First-principles data

Ruddlesden-Popper strontium orthostannate [I4/mmm] (-2.4% biaxial strain parallel to (100)) was studied in DFT (PBEsol), where its volume equals 14.3 Å³/atom.
Mg2Zn3O5 [R3m] was studied in DFT (PBE), where its lattice constant a equals 3.269 Å, its lattice constant c equals 39.93 Å, its density equals 4.378 g/cm³ and its mean distance to the nearest neighbour equals 1.997 Å.
Within DFT (r2SCAN), TiTa2Al9 [Fmmm] (+0.5% biaxial strain parallel to (001)) is found to have a volume of 15.8 Å³/atom.
LiOs2CuO6 [R32] was studied in AM05, where its formation energy equals -1.09 eV/atom.
Within DFT (r2SCAN), HCoSe2 [Cmcm] is found to have a longest distance from H to its first shell of neighbours of 1.750 Å.
Within MACE-MPA-0 (machine-learned potential), BaFe2ZrO6 [P4/mmm] (remark: without LO-TO splitting) is found to have a highest zone-center phonon of 617 cm-1.
Within optB88-vdW, Sr2ZnWO6 [P21/c] (+0.75% uniaxial strain along [010]) (remark: doubtful) is found to have an electron effective mass of 1.96 m_e.
CuAlTi2O6 [R3] was studied in MACE-MPA-0 (machine-learned potential), where its volume equals 10.1 Å³/atom.